In the lab, SiO2 (amorphous) shows an electron affinity of 0.9 eV (298 K). We ran GGA-PBEsol on the (0001) surface of alpha-quartz SiO2 [P3221] (9.1 Å film) and found that its electron affinity is 4.7 eV.
We ran GGA-PBEsol on Si incorporated on the Al sublattice (SiAl) in ordered Ga0.25Al0.75N [P-43m, No. 215] (1 in every 12 substituted) and found that its substitution energy is 2.0 eV.
We ran HSE06@PBE on a neutral Sn-on-Ge antisite (site 3 of 3) in Sn2Si3Ge5 [Cm] (30-atom cell) and found that its computed widest gap near the Fermi level is 0.778 eV and its computed gap between filled and empty levels is 0.778 eV.
We ran GGA-PBEsol on a neutral Ge vacancy in CaAl2CGe [P3m1] (30-atom cell) and found that its density of states within about 0.4 eV of the Fermi level is 0.265 states/eV per atom.